Ti3TaIn2C2 [P3m1], Nb substituting for Ta, 1 in 4 by DFT-PBEsol → density of states within about 0.4 eV of the Fermi level 0.375 states/eV per atom
FeIr2Pd [R3m], (11-20) face, 4.0 Å film by HISS (remark: doubtful: it includes the strain energy of another functional's geometry) → surface energy 2.24 J/m2